amorphous InGaZnO4 quenched at 270 K/ps, O atom (bonded to 3 Ga; 3.04 Å from the defect) at an O vacancy holding two H (charge 0; as two H on metals; the missing O was bonded to 3 Zn; nearest metals Zn at 1.6 Å, Zn at 2.1 Å, Zn at 2.3 Å, Zn at 3.1 Å and In at 3.7 Å)
functional: r2SCAN meta-GGA
remark: such values missed their lab check; a learned potential made the glass
¹⁷O quadrupolar coupling constant C_Q: 5.26 MHz
quadrupolar asymmetry parameter η_Q: 0.40